When monoclinic La<sub>2</sub>Mg<sub>3</sub>Sn<sub>2</sub> in C2/m, #12 is calculated with r²SCAN, the absorption cross section per particle volume (C<sub>abs</sub>/V) for a small sphere immersed in water, 400 to 700 nm is 15 μm²/μm³ and the absorption cross section per particle volume (C<sub>abs</sub>/V) for a small sphere immersed in water, 700 to 1350 nm is 4.5 μm²/μm³. We ran r²SCAN on tetragonal Sc<sub>2</sub>Pt<sub>9</sub>Ga in P4/mmm, #123 and found that its absorption cross section per particle volume (C<sub>abs</sub>/V) for a small sphere immersed in water, 400 to 700 nm is 8.2 μm²/μm³ and its absorption cross section per particle volume (C<sub>abs</sub>/V) for a small sphere immersed in water, 700 to 1350 nm is 4.5 μm²/μm³.